Simulation summary

At the PBEsol level, Ga4SiGe3O14 [R-3m, No. 166] shows a Debye temperature derived from elastic moduli of 451.4 K. According to r²SCAN, Zr6PtPd [Pm-3, No. 200] (remark: doubtful) has a λep of 1.197 and an electronic MFP λe (T = 300 K) of 1.440 nm. At the r²SCAN level, BaSbO3 [R-3] shows a me* of 0.29 m_e. At the PET-OMat-S (machine-learned potential) level, RhSbSe [P213, No. 198] (P = 10 GPa) (remark: without LO-TO splitting) shows an ω_max(Γ) of 265 cm⁻¹. According to PET-OMat-S (machine-learned potential), Si3C [Pmn21] (-1.5% biaxial strain in the (100) plane) has an average volume per atom of 14.6 A^3/atom. At the HSE06 level, LaRu2Ga2 [I4/mmm, No. 139] shows an incompressibility of 98 GPa. At the GAM level, gold (Au) [R-3m, No. 166] (remark: doubtful) shows an energy relative to the face-centred cubic (fcc) structure of 1.52 meV/atom. At the AK13 level, KInSe2 [I-4m2] shows a ⟨ε∞⟩ of 4.422 and a n∞ (orientational average) of 2.103.